First-principles data

When Hf(HCl)Cp(NH)Cl2 adsorbed on Hf/N-terminated HfN(100) is calculated with rev-vdW-DF2 (remark: an adsorbate's ring lies on the surface, and has nearly left its metal; some starts fell apart, so it may be short-lived), the adsorbate Hf–C bond length is 2.50 angstrom, the adsorbate Hf–H bond length is 2.09 angstrom, the adsorbate C–H bond length is 1.17 angstrom, the longest intra-adsorbate Hf-Cl bond length is 2.87 angstrom, the adsorbate Cl–H bond length is 1.31 angstrom and the adsorbate Hf–N bond length is 1.99 angstrom.